Q: What does PBEsol give for a lanthanum atom occupying an indium lattice site (site 1 of 3) in ScIn₃O₆ (space group R3) (1 in every 9 substituted) (remark: doubtful: it includes the strain energy of another functional's geometry)?
A: The energy of substitution is -4.03 eV.

Task: estimate the PBE+D3(BJ) result for CdSn₃O₄ (space group Amm2).
Answer: theoretical band gap Eg 0.00 eV

Q: What does PBE give for the Zr₄CN₃ (11-20) surface (space group R-3m) (4.9 Å slab)?
A: The electron work function is 3.10 eV.

Q: What does PBE+D3(BJ) give for an isolated sheet of CuSe (space group P4/nmm) (3-layer slab)?
A: The average distance from each atom to its closest neighbor is 2.425 Å, the thickness t measured between outermost atomic centres is 13.70 Å and the average interlayer distance d is 5.270 Å.